Computed values

According to r²SCAN+SOC, AuBaGa (P213, #198) (remark: The undoped crystal's own electrons and holes change the coefficient by 10 μV/K or more up to 10²¹ per cm³ at 300 K, up to 10²¹ at 600 K and up to 10²¹ at 900 K, and the second set's often at heavier doping and lower temperature too. Those values hang on the overlap, and on giving electrons and holes the same relaxation time. r2SCAN can close a real gap. HSE06 gives these bands no gap) has an intrinsic carrier concentration at room temperature of 6.9e+20 cm⁻³, an intrinsic carrier concentration at 600 K of 7.4e+20 cm⁻³ and an intrinsic carrier concentration at 900 K of 8.3e+20 cm⁻³.
According to HSE06+SOC, AgRhS2 (P21/m) has an intrinsic carrier concentration at 900 K of 1.5e+16 cm⁻³.